DFT results

interstitial fluorine in amorphous indium gallium zinc oxide (In:Ga:Zn = 1:2:1), charge -1, as a fluoride ion, with F bonded to Zn at 2.05 Å, Zn at 2.14 Å, In at 2.38 Å | DFT (r2SCAN) (remark: a learned potential made the glass) | ω_max of the defect (harmonic, host fixed) 320 cm-1 | Bader partial charge on that fluorine -0.80 e
fluorine-on-oxygen substitutional defect in amorphous indium-gallium-zinc oxide (In:Ga:Zn molar ratio of 1:3:2), charge -1, as a fluoride ion, with two electrons trapped near it, with F bonded to Zn at 2.00 Å, Zn at 2.07 Å, In at 2.23 Å | DFT (r2SCAN) (remark: a learned potential made the glass) | ω_max of the defect (harmonic, host fixed) 402 cm-1 | Bader partial charge on that fluorine -0.80 e
O_i in a-InGaZnO4 (quench rate 3 K/ps), charge -2, as an oxide ion, with O bonded to Ga at 1.96 Å, Zn at 1.97 Å, In at 2.11 Å | DFT (r2SCAN) (remark: a learned potential made the glass) | ω_max of the defect (harmonic, host fixed) 571 cm-1 | Bader partial charge on that oxygen -1.32 e
fluorine substituting for oxygen in amorphous indium gallium oxide with In:Ga = 2:1, charge state +1, fluoride ion, F–Ga bond lengths 1.94 and 1.95 Å | DFT (r2SCAN) (remark: a learned potential made the glass) | ω_max of the defect (harmonic, host fixed) 452 cm-1 | Bader partial charge on that fluorine -0.79 e
N on O's site in amorphous In-Ga-Zn oxide (In:Ga:Zn = 5:1:6), charge -1, as a nitride ion, with N bonded to Ga at 1.83 Å, Zn at 1.87 Å, Zn at 2.02 Å, In at 2.05 Å | DFT (r2SCAN) (remark: a learned potential made the glass) | ω_max of the defect (harmonic, host fixed) 744 cm-1 | Bader partial charge on that nitrogen -1.53 e
fluorine-on-oxygen substitutional defect in amorphous indium-gallium-zinc oxide (In:Ga:Zn molar ratio of 1:3:6), q = +1, μ3-fluoride, Ga–F = 1.93 Å, Zn–F = 2.09 and 2.29 Å | DFT (r2SCAN) (remark: a learned potential made the glass) | ω_max of the defect (harmonic, host fixed) 392 cm-1 | Bader partial charge on that fluorine -0.80 e
nitrogen-on-oxygen substitutional defect in amorphous indium-gallium-zinc oxide (In:Ga:Zn molar ratio of 3:1:2), charge -1, as a nitride ion, with N bonded to Zn at 1.94 Å, Zn at 1.96 Å, In at 2.08 Å, In at 2.38 Å | DFT (r2SCAN) (remark: a learned potential made the glass) | ω_max of the defect (harmonic, host fixed) 622 cm-1 | Bader partial charge on that nitrogen -1.51 e
F_i in a-In-Zn-O (In:Zn = 1:1), charge state -1, fluoride ion, F–In bond lengths 2.14 and 2.29 Å | DFT (r2SCAN) (remark: a learned potential made the glass) | ω_max of the defect (harmonic, host fixed) 352 cm-1 | Bader partial charge on that fluorine -0.80 e
N on O's site in amorphous Ga-Zn oxide (Ga:Zn = 5:1), charge -1, as a nitride ion, with N bonded to Ga at 1.86 Å, Ga at 1.87 Å, Ga at 1.91 Å, Ga at 2.16 Å | DFT (r2SCAN) (remark: a learned potential made the glass) | ω_max of the defect (harmonic, host fixed) 809 cm-1 | Bader partial charge on that nitrogen -1.66 e
a-Ga2O3 with interstitial F, charge state -1, fluoride ion, F–Ga bond lengths 1.96 and 2.24 Å | DFT (r2SCAN) (remark: a learned potential made the glass) | ω_max of the defect (harmonic, host fixed) 363 cm-1 | Bader partial charge on that fluorine -0.80 e
Cl on O's site in amorphous In-Ga-Zn oxide (In:Ga:Zn = 2:1:2), charge -1, as a chloride ion, with two electrons trapped near it, with Cl bonded to Ga at 2.20 Å, In at 2.68 Å, Zn at 2.77 Å | DFT (r2SCAN) (remark: a learned potential made the glass; in a larger cell the conduction band may take its electrons) | ω_max of the defect (harmonic, host fixed) 329 cm-1 | Bader partial charge on that chlorine -0.63 e
chlorine substituting for oxygen in amorphous indium gallium oxide with In:Ga = 1:5, charge -1, as a chloride ion, with two electrons trapped near it, with Cl bonded to Ga at 2.47 Å, In at 2.52 Å | DFT (r2SCAN) (remark: a learned potential made the glass; in a larger cell the conduction band may take its electrons) | ω_max of the defect (harmonic, host fixed) 243 cm-1 | Bader partial charge on that chlorine -0.65 e